Computed values

formula, symmetry, theory, remark, ΔE_f [eV per atom]
CrCu₃, I4/mmm, HSE, -, 0.08
Ir7Sn, Fm-3m, WC, doubtful: it includes the strain energy of another functional's geometry, 0.03
K₂SeF₂Cl₄, I4/mmm, GGA-PBEsol, -, -1.54
LaLuTa2N4O2, Fmm2, mBEEF, doubtful: it includes the strain energy of another functional's geometry, -2.00
Sn₂HfSiO₆, R3, r2SCAN+rVV10, -, -2.55
ScHfNO₂, I2₁2₁2₁, MACE-MPA-0 (machine-learned potential), -, -2.85
MnRhCoAl, P-43m, LDA, -, -0.35
LaRuFeSi2, I-4m2, r²SCAN, -, -0.66
ScSbS, P4/nmm, LAK, -, -1.13
hafnium pentatelluride, Cmcm, MACE-MPA-0 (machine-learned potential), doubtful: it includes the strain energy of another functional's geometry, -0.49
Ti₃MoCo₂Si₃, Amm2, GGA-PBEsol, -, -0.80
Nb4Li3, P6/mmm, GGA-PBEsol, -, 0.43
PbBi2S4, R-3m, HSE, doubtful: it includes the strain energy of another functional's geometry, -0.38
YZn₄In, Cmmm, LDA, doubtful: it includes the strain energy of another functional's geometry, -0.29
ZrTaN2, Pmma, GGA-PBEsol, -, -1.53
Co2Ni3, I4/mmm, WC, doubtful: it includes the strain energy of another functional's geometry, -0.01